DFT results

zinc-blende silicon carbide, vacant C site adjacent to substitutional N on the C site (Vac(C)–N(C)), lowest-energy structure taken separately for each charge by r²SCAN (remark: not checked against measurements) => lowest principal elastic dipole moment at charge 0 (positive sign: defect expands the lattice) -25.6 eV, second-largest principal component of the elastic dipole tensor for charge state 0 (positive if the defect expands the lattice) -0.9 eV, highest principal component of the elastic dipole tensor, P_max (charge state 0, positive for expansion of the host) 15.6 eV